Task: estimate the PBEsol result for NaBiS2 [Pm].
Answer: lowest zone-centre optic mode frequency (negative when imaginary) 33.87 1/cm, κl,avg (300 K) 2.295 W/m·K and direction-averaged lattice contribution to the thermal conductivity at 300 K with every element isotopically pure 2.309 W/m·K

Q: What does SOGGA11 give for tetragonal SrCaO2 [I4_1/amd]?
A: The lowest zone-centre optic mode frequency (negative when imaginary) is 107.4 1/cm, the average ε∞ is 4.030, the mean long-wavelength refractive index is 2.007 and the birefringence (ne − no) is -0.005.

Q: What does r2SCAN+D3(BJ) give for trigonal AlAsSiS [P3m1]?
A: The lowest zone-centre optic mode frequency (negative when imaginary) is 85.46 1/cm, the κl,avg (300 K) is 33.06 W/m·K, the 300 K lattice thermal conductivity (LTC) transverse to the c axis is 48.15 W/m·K, the c-axis component of the lattice thermal conductivity tensor at 300 K is 2.872 W/m·K and the direction-averaged lattice contribution to the thermal conductivity at 300 K with every element isotopically pure is 33.40 W/m·K.

Q: What does r2SCAN give for β-aluminum titanate [Cmcm]?
A: The lowest zone-centre optic mode frequency (negative when imaginary) is 166.7 1/cm, the κl,avg (300 K) is 12.87 W/m·K and the direction-averaged lattice contribution to the thermal conductivity at 300 K with every element isotopically pure is 12.90 W/m·K.
Measurements on it find a thermal conductivity of 2 W/(m K) (tialite, ceramic, sintered at 1500 C, density only 2.9-3.0 g/cm3).

Q: What does PET-MAD-S 1.6 (machine-learned potential) give for rhombohedral ZrSn3S8 [R-3m]?
A: The lowest zone-centre optic mode frequency (negative when imaginary) is 56.23 1/cm, the κl,avg (300 K) is 5.082 W/m·K, the 300 K lattice thermal conductivity (LTC) transverse to the c axis is 4.571 W/m·K, the c-axis component of the lattice thermal conductivity tensor at 300 K is 6.104 W/m·K and the direction-averaged lattice contribution to the thermal conductivity at 300 K with every element isotopically pure is 5.148 W/m·K.

Task: estimate the HSE06+D3(BJ) result for hexagonal InAl3Se4 [P6_3mc] (at 4.5 GPa).
Answer: lowest zone-centre optic mode frequency (negative when imaginary) 21.20 1/cm

Q: What does PET-OMat-S+D3(BJ) (machine-learned potential) give for monoclinic silicon arsenide?
A: The lowest zone-centre optic mode frequency (negative when imaginary) is 61.61 1/cm.

Q: What does r2SCAN give for rhombohedral In3Al2SbAs4 [R3m]?
A: The lowest zone-centre optic mode frequency (negative when imaginary) is 29.87 1/cm, the κl,avg (300 K) is 10.62 W/m·K, the 300 K lattice thermal conductivity (LTC) transverse to the c axis is 13.14 W/m·K and the direction-averaged lattice contribution to the thermal conductivity at 300 K with every element isotopically pure is 10.64 W/m·K.